Simulation summary

formula & space group & method & remark & result \\
\hline
C3H2F3N3S & P21/c & r²SCAN+rVV10 & - & sulfur 3p occupation number per atom 3.8; occupied S 3p band center relative to the valence band maximum -3.91 eV; fluorine 2p occupation number per atom 5.1; occupied F 2p band center relative to the valence band maximum -6.38 eV \\
LaNp$_2$S$_6$Tl$_3$ & C2/m & r²SCAN+rVV10 & - & m$_e$* 2.00 m_0 \\
Br$_5$K$_2$Mn & I4mm & r²SCAN+U+rVV10 & - & Mn local moment 4.00 Bohr magnetons \\
Ti4Rh3Zn & P4/mmm & r2SCAN & - & Ti 3d contribution to N(E$_F$) in states per eV per Ti atom 1.14; Rh 4d contribution to N(E$_F$) in states per eV per Rh atom 0.41; Zn 3d contribution to N(E$_F$) in states per eV per Zn atom 0.015 \\
O$_6$PtRh$_2$Zn & Cmmm & HSE06 & - & max abs(m) in Rh atomic spheres 0.31 Bohr magnetons; max abs(m) in Pt atomic spheres 0.28 Bohr magnetons; max abs(m) in O atomic spheres 0.11 Bohr magnetons \\
CaLaAgIn & F-43m & r2SCAN & - & DOS(E$_F$) 0.68 per eV per atom \\
CoPdZn$_2$ & P4/mmm & r2SCAN & - & closest Co–Zn contact distance 2.54 angstrom; closest Pd–Zn contact distance 2.62 angstrom \\
IrNi$_5$ & P$\bar{6}$2m & r2SCAN & - & stiffness coefficient c$_{11}$ 398 GPa; stiffness coefficient c$_{12}$ 184 GPa; stiffness coefficient c$_{13}$ 148 GPa; stiffness coefficient c$_{33}$ 412 GPa; stiffness coefficient c$_{44}$ 66.1 GPa \\
BaGeSnSr & Amm2 & r2SCAN & - & magnitude of e²qQ/h at the Sr site 21.3 MHz; highest-frequency Sr NQR line 3.26 MHz; V$_{zz}$(Sn) -18.6 ×10²¹ V/m²; η$_Q$(Sn) 0.76; V$_{zz}$(Ge) -12.6 ×10²¹ V/m²; η$_Q$(Ge) 0.44 \\
Fe$_2$In$_5$Zr$_4$ & P2/m & r2SCAN & metallic, and in good metals electrons carry most of the heat & Pugh's ratio B/G 1.70; P-wave velocity V$_P$ 4.67 km s⁻¹; S-wave velocity V$_S$ 2.68 km s⁻¹; average sound velocity 2.98 km s⁻¹; θ$_D$ 323 K; amorphous limit of the lattice thermal conductivity 0.74 W/mK \\
CoGeOS & P21/m & r²SCAN+rVV10 & - & ∂E$_g$/∂p -48.7 meV/GPa; computed band-gap deformation potential dE_g/d ln V 1.05 eV; computed hydrostatic deformation potential of the lowest direct gap (dE/d ln V) 0.25 eV; slope of ln(magnetic moment) vs. ln(volume) 0.11; bulk modulus of elasticity 21.6 GPa \\
strontium chlorapatite (Sr$_5$(PO$_4$)$_3$Cl) & - & HSE06 & - & computed direct band gap 7.03 eV; computed band gap with SOC 6.92 eV \\
Mg$_2$O$_9$Ti$_4$ & P$\bar{3}$c1 & HSE06 & - & max abs(m) in Ti atomic spheres 0.41 Bohr magnetons \\
BClCrF$_4$ & C2/m & r²SCAN+U+rVV10 & - & Bader volume averaged over Cr sites 12.3 Å3; Bader volume averaged over B sites 1.0 Å3; Bader volume averaged over Cl sites 29.8 Å3; Bader volume averaged over F sites 14.6 Å3 \\
BaPdAlSi2 & I-4m2 & r2SCAN & - & Ba 5d contribution to N(E$_F$) in states per eV per Ba atom 0.38; Pd 4d contribution to N(E$_F$) in states per eV per Pd atom 0.21; Al 3p contribution to N(E$_F$) in states per eV per Al atom 0.086; Si 3p contribution to N(E$_F$) in states per eV per Si atom 0.26 \\
C$_4$H$_{12}$Cl$_4$FeP & P6$_3$mc & r²SCAN+rVV10 & - & stiffness coefficient c$_{11}$ 14.3 GPa; stiffness coefficient c$_{12}$ 5.8 GPa; stiffness coefficient c$_{13}$ 5.2 GPa; stiffness coefficient c$_{33}$ 16.0 GPa; stiffness coefficient c$_{44}$ 5.4 GPa \\
B$_4$MgY & Pbam & r2SCAN & - & average QTAIM charge of Y 1.76 e; average QTAIM charge of Mg 1.62 e; average QTAIM charge of B -0.84 e \\
Fe$_5$Ni$_2$ & I4/mmm & r2SCAN & - & saturation magnetisation μ_0M_s 2.19 T; DOS spin polarization at E$_F$ -67 % \\
PRbS$_4$Sn & P2$_1$/m & r²SCAN+rVV10 & - & E(VB) − E(VB−1) 0.16 eV \\
CoLa$_6$Ru & R$\bar{3}$ & r2SCAN & - & DOS(E$_F$) 0.89 per eV per atom \\
Ba$_7$BiSe$_5$ & Cmcm & r²SCAN+rVV10 & - & DOS(E$_F$) 0.13 per eV per atom \\
Bi$_2$Hf$_6$Pd & P$\bar{6}$2m & r2SCAN & - & average QTAIM charge of Hf 0.94 e; average QTAIM charge of Pd -2.32 e; average QTAIM charge of Bi -1.67 e \\
Al$_2$BiSb & I$\bar{4}$2d & GW (G₀W₀@r²SCAN) & - & computed direct band gap 1.45 eV; quasiparticle residue at the top of the valence band 0.77; renormalisation factor Z at the conduction-band minimum 0.78; computed band gap with SOC 1.06 eV; computed smallest direct gap including spin–orbit coupling (SOC) 1.06 eV \\
CsCuO & Cmcm & r²SCAN+rVV10 & - & V$_{zz}$(Cs) -11.8 ×10²¹ V/m²; η$_Q$(Cs) 0.04; magnitude of e²qQ/h at the Cs site 0.982 MHz; highest-frequency Cs NQR line 0.210 MHz; V$_{zz}$(Cu) -9.19 ×10²¹ V/m²; η$_Q$(Cu) 0.12 \\